Computed values

| compound | case | theory | remark | result |
|---|---|---|---|---|
| amorphous InZnO_x (In/Zn = 1/3) | O atom (of a hydroxyl; neighbours Zn at 1.97 Å (which has 4 O), Zn at 2.07 Å (4 O), In at 2.27 Å (5 O); H at 0.969 Å; 0.97 Å from the defect) at interstitial H (charge +1; as a hydroxyl; nearest metals Zn at 2.4 Å, Zn at 2.5 Å, Zn at 2.7 Å, In at 2.8 Å and Zn at 3.0 Å) | HSE06 on r²SCAN geometries | such values missed their lab check; a learned potential made the glass | oxygen-17 quadrupolar coupling C_Q -6.65 MHz; electric field gradient asymmetry parameter 0.20 |
| periclase (MgO) | nearest-neighbor Sc_Mg–V_Mg pair, charge +2, spin 3/2, about C2v symmetry, nucleus: Mg with 6 O at 2.01 to 2.24 Å, 2.24 Å from the atom with the most spin, mean of 2 alike | DD-PBE0 on HSE06 geometries | - | magnesium-25 quadrupole coupling constant eQV_zz/h 6.46 MHz; ∫(ρ↑ − ρ↓) dV over the atom's Voronoi cell 0.009 electrons |
| amorphous In-Ga-Zn oxide (In:Ga:Zn = 2:3:1) | Ga atom (bonded to 4 O; 3.51 Å from the defect) at interstitial H (charge +1; as a hydroxyl; nearest metals In at 2.5 Å, In at 2.6 Å, In at 2.8 Å, In at 2.9 Å and Ga at 3.1 Å) | DFT-r2SCAN | not checked against measurements; a learned potential made the glass; without the cell's charged background, about 0.2 eV higher per unit of positive charge; with the core hole its sign may differ | initial-state Ga 1s core-level binding energy shift relative to the Ga average in the defect-free film 0.28 eV; Ga 1s BE shift (initial state only, same atom, defective minus pristine) 0.03 eV |
| amorphous GaZnO_x (Ga/Zn = 5/1) | O atom (bonded to 3 Ga; 3.15 Å from the defect) at an O vacancy holding one H (charge +1; as H on metal; the missing O was bonded to 2 Ga and 1 Zn; nearest metals Ga at 2.0 Å, Ga at 2.0 Å, Zn at 2.6 Å, Ga at 3.1 Å and Ga at 3.3 Å) | DFT-r2SCAN | not checked against measurements; a learned potential made the glass; without the cell's charged background, about 0.2 eV higher per unit of positive charge; with the core hole its sign may differ | initial-state O 1s core-level binding energy shift relative to the O average in the defect-free film -0.22 eV; O 1s BE shift (initial state only, same atom, defective minus pristine) 0.10 eV |